{"formula": "amorphous Ga-Zn mixed oxide with a molar Ga-to-Zn ratio of 1:1", "case": "O atom (neighbours Ga at 1.89 Å (which has 4 O), Ga at 1.94 Å (5 O), Zn at 1.99 Å (3 O), Zn at 2.18 Å (4 O); 2.5 Å from the defect) at an O vacancy (charge 0; the missing O was bonded to 1 Ga and 3 Zn; nearest metals Zn at 1.5 Å, Ga at 1.7 Å, Zn at 1.8 Å, Zn at 2.5 Å and Ga at 3.3 Å)", "xc": "r²SCAN ΔSCF", "remark": "not checked against measurements; a learned potential made the glass", "core-electron binding energy shift ΔCEBE of O 1s from the O mean in the defect-free film [eV]": 0.23}
{"formula": "scission of surface-bound Ti(NH₂)F into surface-bound TiF and NH₂ on the N/Ti termination of TiN(100)", "xc": "harmonic transition-state theory on r²SCAN+rVV10//rev-vdW-DF2", "remark": "the same calculation in rev-vdW-DF2 missed its lab check on barriers; the saddle is mainly another motion than the bond's breaking", "log10 kf(200 °C) in s⁻¹": -7.9, "log10 kf(300 °C) in s⁻¹": -4.1, "log10 kf(400 °C) in s⁻¹": -1.4, "log10(k_rev/s⁻¹) at 300 °C, per site at unit coverages": 12.7}
{"formula": "a-SiO₂ surface, OH coverage 4.1 nm⁻²", "case": "etch step (*O)2SiF(OH) + HF(g) + HF(g) → (*O)SiF2(OH) + *OH + HF(g) (HF breaking the Si-O back bond, with a second HF as the proton's relay), at a site where one Si atom starts bonded to F at 1.59, O at 1.59, O at 1.61, O at 1.63 Å, 1.45 nm² cell", "xc": "ωB97M-V//r²SCAN+rVV10", "remark": "not checked against measurements; one patch of a glass that a learned potential made; one site of one small amorphous model; the reference surface relaxed to a lower form; the surface is metastable, as it has a lower form", "total co-adsorption energy of the two molecules in the initial state, negative for binding [eV]": -1.11, "ΔE_rxn (separated reactants → separated products) [eV]": -0.31, "minimum ΔE_rxn over the sites sampled (separated reactants → separated products) [eV]": -0.69, "energy of reaction from the isolated reactants to the adsorbed products, without desorption [eV]": -0.96}
{"formula": "α-In₂Se₃-like monolayer Ga₂S₃", "case": "in a form with sixfold metals and the middle anion centred (AbCaB), on the polar form's lattice", "xc": "HSE06 on r²SCAN+rVV10 geometries", "remark": "not checked against measurements", "relative energy with respect to the polar structure [meV per 5-atom cell]": 488.29}